1. Pb4SeTe3 (P-1): r²SCAN (remark: doubtful) hole effective mass (harmonic mean over directions) 0.131 mₑ
2. Ir<sub>3</sub>RhSi<sub>4</sub> (Pm), neutral iridium self-interstitial, calculated in a cell of 32 atoms: HSE (remark: doubtful: a label or description may not fit the structure that was computed) N(E) within ~0.4 eV of E<sub>F</sub> 0.233 states/eV per atom
3. LuFe4B (P6/mmm): r²SCAN N(E) within ~0.4 eV of E<sub>F</sub> 0.478 states/eV per atom, spin polarisation in the vicinity of the Fermi level -29.32 %, maximum local spin moment 2.766 μB
4. β-Ge<sub>3</sub>N<sub>4</sub>, nickel substituting for germanium, 8.33% Ni-doped: r²SCAN a-axis length 8.060 Å, c 3.084 Å, average bond length at the dopant site (4 nearest neighbors) 1.861 Å, relative change in volume per atom 0.656 %
5. In<sub>7</sub>MgSr<sub>2</sub> (P-4m2), neutral interstitial argon atom, 30-atom supercell, referenced to the pure elements: GGA-PBEsol ΔE<sub>f</sub> 2.8 eV
6. Cd<sub>2</sub>Mg<sub>5</sub>Te<sub>8</sub>Zn (Amm2): LDA (remark: doubtful: it includes the strain energy of another functional's geometry) E<sub>f</sub> -0.6 eV atom⁻¹
7. NbS2, As substituting for S in a sheet, 1 in 24: HSE N(E) within ~0.4 eV of E<sub>F</sub> 0.232 states/eV per atom
8. 2H-AgNiO<sub>2</sub> (P6<sub>3</sub>/mmc), neutral nickel monovacancy, calculated in a cell of 32 atoms: PBEsol+DMFT (remark: doubtful: the cells may differ in a second way, such as a distortion that only some of them made, so their differences needn't come from the stated change) largest lasting magnetic moment of any d shell in the paramagnetic regime 1.640 μB, largest instantaneous d-electron local moment 1.763 μB
9. AlPd<sub>4</sub>(001) (P2<sub>1</sub>3), slab thickness = 6.6 Å: r²SCAN specific surface energy 1.7 J m⁻²
10. B<sub>4</sub>HfIr<sub>3</sub> (P6<sub>3</sub>/m), neutral hafnium on the iridium site, 32-atom supercell, referenced to the pure elements: MS1 (remark: doubtful: it includes the strain energy of another functional's geometry) ΔE<sub>f</sub> 0.4 eV
11. Au<sub>2</sub>Ca<sub>2</sub>Zn (P4/mbm): MS0 (remark: doubtful: it includes the strain energy of another functional's geometry) E<sub>f</sub> -0.6 eV atom⁻¹
12. Ca<sub>2</sub>Mg<sub>6</sub>Y (P6/mmm), neutral magnesium monovacancy, 27-atom supercell, referenced to the pure elements: rVV10 (remark: doubtful: it includes the strain energy of another functional's geometry) ΔE<sub>f</sub> 1.1 eV